{"formula": "clean Ru(0001)", "case": "reaction Ti(NMe2)4 → Ti(NMe2)3* + NMe2* (Ti(NMe2)4 = tetrakis(dimethylamido)titanium) at a full inhibitor layer of aniline (bound by aniline → C6H6N* + ½ H2; 1.9 per nm²), 1.57 nm² supercell", "xc": "r²SCAN+rVV10", "remark": "not checked against measurements; from a constrained structure, not a true saddle", "transition-state energy (relative to the separated reactants) [eV]": 0.34, "activation barrier (from the adsorbed state) [eV]": 1.32, "shift of the transition-state energy by the inhibitor (inhibited less uninhibited surface, each at its best site) [eV]": 3.33}
{"formula": "interstitial O in amorphous In-Zn oxide (In:Zn = 1:5)", "case": "at a site where it rests at charge 0 as a peroxide ion, with O bonded to Zn at 1.96 Å, Zn at 2.01 Å, Zn at 2.17 Å, and O bonded to Zn at 2.05 Å, In at 2.20 Å, Fermi level at the conduction band minimum, against ½O2", "xc": "DD-PBE0", "remark": "a learned potential made the glass; not checked against measurements, and a related check on crystals missed; a single hole may be bound too weakly; one site in one model; a lower form of another sort isn't counted", "formation energy (charge -1) [eV]": 0.69}
{"formula": "dissociation of adsorbed C₂H₅ into adsorbed CH₃CH and adsorbed H on the Si-terminated (021) surface of C49-TiSi₂ (indexed with a < c < b)", "xc": "harmonic transition-state theory on r²SCAN+rVV10//rev-vdW-DF2", "remark": "the same calculation in rev-vdW-DF2 missed its lab check on barriers", "log10 of the forward rate constant in s⁻¹ (200 °C)": 3.3, "log10 of the forward rate constant in s⁻¹ (300 °C)": 5.0, "log10 of the forward rate constant in s⁻¹ (400 °C)": 6.1, "log10 of the backward rate constant in s⁻¹ (300 °C, per site at unit coverages)": 8.2}
{"formula": "amorphous SiO2 with 4.1 OH per nm²", "case": "reaction O-H* + Mo(C6H6)2 → O-Mo(C6H6)(C6H6·H)* at a full inhibitor layer of (dimethylamino)trimethylsilane (bound by SiMe3(NMe2) + H* → SiC3H9* + C2H7N; 2.8 per nm²), 1.45 nm² cell", "xc": "optB88-vdW//r²SCAN+rVV10", "remark": "not checked against measurements; a spectator ligand has slipped on or left its metal; a structure isn't fully relaxed; one patch of a glass that a learned potential made; the slab has a lower form", "transition-state energy (relative to the separated reactants) [eV]": 2.56, "shift of the transition-state energy by the inhibitor (inhibited less uninhibited surface, each at its best site) [eV]": 2.98, "reaction energy (from the separated reactants to the adsorbed products) [eV]": 1.27}
{"formula": "Ga-site Zn in free-standing GaTe single layer", "xc": "rev-vdW-DF2", "remark": "a lower bound, as the guest's own compounds aren't counted; not checked against measurements", "formation energy when neutral (Ga-rich, with Zn from hcp Zn) [eV]": 0.68, "formation energy when neutral (Te-rich, with Zn from hcp Zn) [eV]": 0.11}
{"formula": "cubic boron nitride", "case": "native N interstitial, charge +1, spin 1, about D2d symmetry, nucleus: B with 4 N at 1.55 to 1.59 Å, 2.87 Å from the atom with the most spin, mean of 8 alike", "xc": "r²SCAN on HSE06 geometries", "remark": "in a test radical the isotropic part was over 25% off the all-electron value", "isotropic ¹¹B hyperfine coupling a [MHz]": 0.05, "axial ¹¹B hyperfine coupling b (A∥ = a + 2b) [MHz]": 0.74}
{"formula": "a single Zn adatom on Ni(111)", "xc": "r²SCAN+rVV10", "remark": "this method missed its lab check on barriers", "hopping diffusion barrier in the easiest direction [eV]": 0.072}
{"formula": "gas-phase dissociative ionization e⁻ + InCl2(NHtBu) → InCl2⁺ + NHtBu + 2 e⁻", "xc": "PBE0-D3(BJ)//ωB97X-D3(BJ)", "remark": "not checked against measurements", "thermochemical threshold energy at 0 K [eV]": 10.72}
{"formula": "adsorbed SiH₂I₂ on a bare α-Al₂O₃ (0001) surface", "case": "coverage 0.73 per nm², reacted: split into SiH (on O), H (on Al) and 2 × I (on Al), 1 Si-H and 2 I-Si bonds opened", "xc": "rev-vdW-DF2//r²SCAN+rVV10", "remark": "not checked against measurements; other products may be lower", "reactive adsorption energy from the gas (negative if exothermic) [eV]": -5.05}
{"formula": "reaction of adsorbed SiF with adsorbed H to form adsorbed HF and adsorbed Si on molybdenum (321)", "xc": "optB88-vdW//rev-vdW-DF2", "remark": "not checked against measurements", "reaction energy (each species adsorbed separately) [eV]": 1.47}
{"formula": "ScBr3 adsorbed on Sc/Si-terminated ScSi(010) (axes c < a < b)", "xc": "rev-vdW-DF2", "remark": "this method missed its lab check on binding energies; the program warned about an electronic state", "harmonic free energy of adsorption at 10 Pa (200 °C) [eV]": -2.65, "harmonic free energy of adsorption at 10 Pa (300 °C) [eV]": -2.38, "harmonic free energy of adsorption at 10 Pa (400 °C) [eV]": -2.10}
{"formula": "N on O's site in amorphous In-Ga oxide (In:Ga = 1:5)", "case": "at an O site originally bonded to Ga at 1.80 Å, Ga at 1.85 Å, Ga at 1.95 Å, Fermi level at the conduction band minimum, against ½N2 and ½O2", "xc": "DD-PBE0", "remark": "a learned potential made the glass; not checked against measurements, and a related check on crystals missed; a single hole may be bound too weakly; one site in one model", "formation energy (charge 0) [eV]": 4.82}